Computed values

Q: What does GGA-PBEsol give for a 3-atom zinc nucleus on the clean distorted cubic TaN(100) surface (most stable three-dimensional or standing geometry) (remark: a soft, vacancy-free slab, unlike the real crystal)?
A: The minimum Zn-Zn interatomic distance in the cluster is 2.57 Å, the nearest-neighbour distance to surface N is 2.69 Å, the total Bader charge of the cluster is -0.21 e, the net Hirshfeld spin moment of the cluster is 0.0 μB and the adhesion energy of the cluster to the support, without cluster relaxation energy (positive = attractive) is 1.87 eV.

Q: What does GGA-PBEsol give for a 3-atom zinc cluster on the bare (001) face of β-Mo2N (most stable three-dimensional or standing geometry)?
A: The minimum Zn-Zn interatomic distance in the cluster is 2.48 Å, the nearest-neighbour distance to surface N is 2.11 Å, the total Bader charge of the cluster is -0.07 e, the net Hirshfeld spin moment of the cluster is 0.0 μB and the adhesion energy of the cluster to the support, without cluster relaxation energy (positive = attractive) is 3.15 eV.

Q: What does r2SCAN+rVV10 give for zinc cluster (n = 6) on a bare TiN(100) substrate (energetically best arrangement flat on the substrate)?
A: The minimum Zn-Zn interatomic distance in the cluster is 2.52 Å, the nearest-neighbour distance to surface N is 2.14 Å, the total Bader charge of the cluster is -0.11 e, the net Hirshfeld spin moment of the cluster is 0.0 μB and the adhesion energy of the cluster to the support, without cluster relaxation energy (positive = attractive) is 5.81 eV.

Task: estimate the r2SCAN+rVV10 result for zinc cluster (n = 3) on a bare MgO(100) substrate (energetically best arrangement flat on the substrate).
Answer: minimum Zn-Zn interatomic distance in the cluster 2.62 Å, nearest-neighbour distance to surface O 2.31 Å, total Bader charge of the cluster -0.11 e, net Hirshfeld spin moment of the cluster 0.0 μB and adhesion energy of the cluster to the support, without cluster relaxation energy (positive = attractive) 1.00 eV

Task: estimate the r2SCAN+rVV10 result for Zn_3/1T-SnS2 (monolayer) (energetically best arrangement flat on the substrate) (remark: the flat form isn't level).
Answer: minimum Zn-Zn interatomic distance in the cluster 2.37 Å, nearest-neighbour distance to surface S 2.38 Å, total Bader charge of the cluster 1.20 e, net Hirshfeld spin moment of the cluster 0.0 μB and adhesion energy of the cluster to the support, without cluster relaxation energy (positive = attractive) 2.61 eV